Simulation summary

Calculations on a tungsten atom occupying a silicon lattice site (W_Si) in beta-yttrium disilicate (1 out of 6) with optB88-vdW yield a total spin magnetic moment of the cell of 2 Bohr magnetons and a maximum atom-resolved spin moment of 1.369 Bohr magnetons. Calculations on a copper atom occupying a cadmium lattice site (Cu_Cd) (next to 3 S and 1 Se) in MgCd3S3Se (space group No. 1) (1 out of 12) with r2SCAN+rVV10 yield a total spin magnetic moment of the cell of 1 Bohr magnetons and a maximum atom-resolved spin moment of 0.402 Bohr magnetons. Calculations on Pb substituting for Na in Na2MgH4Se2O10 (space group P-1) (1 in 4) with r2SCAN yield a total spin magnetic moment of the cell of 1 Bohr magnetons and a maximum atom-resolved spin moment of 0.412 Bohr magnetons. With MVS, we obtain for Pb substituting for In in Ni3In (space group P63/mmc) (1 in 6) (remark: doubtful) a total spin magnetic moment of the cell of 0.186 Bohr magnetons. With r2SCAN, we obtain for a neutral iodine-on-tellurium antisite defect (I_Te) in Cs2TeCl4I2 (space group No. 139) (36-atom supercell) a total spin magnetic moment of the cell of 1 Bohr magnetons and a maximum atom-resolved spin moment of 0.305 Bohr magnetons. With HSEsol, we obtain for a silicon atom occupying an aluminum lattice site (Si_Al) in Sc2VAlO6 (space group No. 146) (1 out of 4) a total spin magnetic moment of the cell of 9 Bohr magnetons. With PBEsol, we obtain for a lithium atom occupying a zinc lattice site (Li_Zn) (site 3 of 3) in MgZn3S3Te (space group No. 6) (doped with 16.7% lithium) (remark: doubtful) a total spin magnetic moment of the cell of 0.250 Bohr magnetons and a maximum atom-resolved spin moment of 0.060 Bohr magnetons. With r2SCAN, we obtain for Pt substituting for Si in orthorhombic MgSiN2 (space group Pna21) (1 in 8) a total spin magnetic moment of the cell of 2 Bohr magnetons and a maximum atom-resolved spin moment of 0.632 Bohr magnetons. Calculations on a fluorine atom occupying an oxygen lattice site (F_O) (site 3 of 9) in La3YSc2O9 (space group No. 8) (1 out of 27) with LDA yield a total spin magnetic moment of the cell of 0.928 Bohr magnetons and a maximum atom-resolved spin moment of 0.191 Bohr magnetons. Calculations on a neutral iridium monovacancy (V_Ir) in Fr4IrO4 (space group No. 12) (36-atom supercell) with r2SCAN (remark: not the ground state) yield a total spin magnetic moment of the cell of 11 Bohr magnetons and a maximum atom-resolved spin moment of 1.491 Bohr magnetons. With PBEsol, we obtain for a neutral aluminum monovacancy (V_Al) (site 2 of 2) in In3GaAl2P6 (space group No. 6) (24-atom supercell) (remark: doubtful) a total spin magnetic moment of the cell of 0.181 Bohr magnetons and a maximum atom-resolved spin moment of 0.025 Bohr magnetons. Calculations on a niobium atom occupying a lead lattice site (Nb_Pb) in altaite (lead telluride) (1 out of 16) with r2SCAN+rVV10 yield a total spin magnetic moment of the cell of 3 Bohr magnetons and a maximum atom-resolved spin moment of 2.350 Bohr magnetons. Calculations on Ge substituting for P in Cd2Si2PAs3 (space group C2) (1 in 4) with TASK yield a total spin magnetic moment of the cell of 0.999 Bohr magnetons and a maximum atom-resolved spin moment of 0.280 Bohr magnetons. With PBEsol, we obtain for a neutral H vacancy in K2HF (space group R-3m) (52-atom cell) a total spin magnetic moment of the cell of 1 Bohr magnetons and a maximum atom-resolved spin moment of 0.018 Bohr magnetons. Calculations on a silicon atom occupying a phosphorus lattice site (Si_P) in LaCrP2O8 (space group No. 147) (1 out of 6) with WC yield a total spin magnetic moment of the cell of 8 Bohr magnetons and a maximum atom-resolved spin moment of 2.478 Bohr magnetons. With PBEsol, we obtain for a zinc atom occupying a sodium lattice site (Zn_Na) (site 2 of 2) in Na3LiI4 (space group No. 65) (1 out of 12) a total spin magnetic moment of the cell of 1 Bohr magnetons and a maximum atom-resolved spin moment of 0.457 Bohr magnetons.